DFT results

According to SevenNet-0 (machine-learned potential), MgZr₃Ir₂NiGa₂ [Amm2] has a Hill-averaged shear modulus GH of 21.46 GPa, an isotropic Young's modulus in the Voigt–Reuss–Hill (VRH) scheme of 60.75 GPa, a highest Gamma-point phonon wavenumber of the calculated cell of 269.3 1/cm, a Poisson's ratio νH in the Hill approximation of 0.415, a polycrystalline P-wave velocity of 3.995 km/s and a polycrystalline shear wave velocity of 1.519 km/s. According to MS0, the (100) surface of Ag5Al6 [C2/m] (9.3 Å film) (remark: doubtful: it includes the strain energy of another functional's geometry) has a surface energy per unit area of 0.9 J m-2. According to HSE06+D3, an isolated sheet of ordered ReSe₀.₅Te₁.₅ [P-1] (2-layer slab) has an IP of 5.1 eV. At the DFT-PBEsol level, the (0 1 0) surface of SiC [Amm2] (6.3 Å slab) shows a surface energy per unit area of 2.5 J m-2. In the lab, SiC (phase not stated) shows a mean surface energy of 2.8 J/m² (ceramic). At the DFT-PBEsol level, In₃Bi₃Te₂Se₄ [P1] shows a Se–neighbour distance averaged over the 6 closest atoms of 3.107 Å. According to HISS, the (110) surface of Mo2IrCo [P4/mmm] (3.8 Å film) (remark: doubtful: it includes the strain energy of another functional's geometry) has a surface energy per unit area of 3.3 J m-2. According to SevenNet-0 (machine-learned potential), matlockite-type BaFI [P4/nmm] (remark: doubtful: it relaxed to a cell whose proportions differ from the given one's by over 8%) has a ΔEf of -3.0 eV/atom. At the DFT-PBEsol level, Ni at the Al position (Ni_Al) (next to 9 Al and 3 Mo) in MoAl₅ [R-3c] (1 out of 40) shows an average DOS within approximately ±0.4 eV of the Fermi level of 0.242 states/eV per atom. According to DFT-r2SCAN, NbW₂MoCo₈ [P-4m2] has an average DOS within approximately ±0.4 eV of the Fermi level of 1.037 states/eV per atom, a spin polarization P close to the Fermi level of -23.18 % and a largest on-site spin moment of 1.887 μ_B. At the DFT-PBEsol level, Pb at the Ti position (Pb_Ti) (site 4 of 4) in HfTi₄NbN₆ [Pm] (1 out of 8) shows a substitutional energy of 8.2 eV. At the MACE-MPA-0 (machine-learned potential) level, V2Mo2S4TeSe3 [Pm] (remark: doubtful: it includes the strain energy of another functional's geometry) shows a ΔEf of -0.7 eV/atom. According to DFT-PBEsol, the (1 0 0) surface of Ta₃Mo [I4/mmm] (9.2 Å slab) has a vacuum work function of 4.8 eV. According to DFT-PBEsol, Cu12Ga3Ge [Fmm2] (remark: doubtful) has a Cu₃Ge–Cu₃Ga mixing energy (Pmmn endmembers as reference) of 0.064 meV/atom. According to MS-PBEl, a neutral As-on-Ga antisite defect (As_Ga) in RaGaAs [P3m1] (relative to the pure elements, supercell of 27 atoms) (remark: doubtful: it includes the strain energy of another functional's geometry) has a formation energy E_f of -0.1 eV. According to MACE-MPA-0 (machine-learned potential), S substituting for N (site 3 of 3) in Ti2HfCN2 [P-3m1] (1 in 16) has a substitutional energy of 2.6 eV. According to AM05, Zn₂Au₁₀Ga₉Sb₉ [P3] (far configuration) has an average DOS within approximately ±0.4 eV of the Fermi level of 0.369 states/eV per atom. According to DFT-r2SCAN, ordered In₀.₄Ga₀.₆P₀.₈As₀.₂ [Imm2] has a hole effective mass (harmonic mean over directions) of 0.197 mₑ. At the DFT-PBEsol level, HgZn2S3 [Fdd2] shows a min. optical phonon freq. at Γ (imag. as negative) of 33.39 1/cm. According to DFT-r2SCAN, TiCoSi [P2₁/m] (remark: doubtful: it includes the strain energy of another functional's geometry) has a ΔEf of -0.8 eV/atom. According to DFT-PBEsol, the (1 1 0) surface of Hf₃Zr₂N₄ [C2/m] (12.1 Å slab) has a theoretical band-gap energy of 0.0 eV. At the SCAN+rVV10 level, the (0 1 0) surface of HfNb₂Sn [P2₁/m] (7.2 Å slab) shows a vacuum work function of 4.0 eV. At the rev-vdW-DF2 level, the (10-10) surface of Pd₆Ge₂As [P-62m] (5.9 Å slab) (remark: doubtful: it includes the strain energy of another functional's geometry) shows a surface energy per unit area of 1.5 J m-2. At the PET-OMat-S (machine-learned potential) level, a neutral Rh vacancy in Ba8Rh3Ag [R-3m] (24-atom cell, from the pure elements) shows a formation energy E_f of 0.1 eV. According to HISS, Ti₃Si₂ [P4/mbm] has an average DOS within approximately ±0.4 eV of the Fermi level of 0.510 states/eV per atom. According to DFT-r2SCAN, Sb at the As position (Sb_As) in In₃P₂As [Pmm2] (1 out of 4) has a substitutional energy of 0.6 eV. At the PET-MAD-S 1.6+D3(BJ) (machine-learned potential) level, KSnFBr₂ [P2₁/m] shows a B0 of 18 GPa. At the rev-vdW-DF2 level, the (1 1 0) surface of Sc₃Rh₂Al [P4/mmm] (9.1 Å slab) shows a theoretical band-gap energy of 0.0 eV. According to DFT-r2SCAN, a neutral Pd vacancy (V_Pd) in YFePdSi₂ [I-4m2] (25-atom simulation cell) has a mean radial displacement of the defect's first coordination shell (positive outward) of -0.361 Å and a greatest distance moved by any host atom of 0.377 Å. According to DFT-r2SCAN, the (1 0 0) surface of AgHg₂AlSe₄ [I-42m] (15.0 Å slab) has a surface energy per unit area of 0.3 J m-2. At the DFT-HSE06 level, Ba₂Pt₂Ga₂SnPbGe₂ [C2] shows a ΔEf of -0.7 eV/atom. At the DFT-PBEsol level, the (100) surface of CsLi2Sb [Pmmn] (4.8 Å film) shows an IP of 2.8 eV. According to r2SCAN+rVV10, Y₃NiSn₅ [P-62m] has an atomic volume of 24 Å³/atom.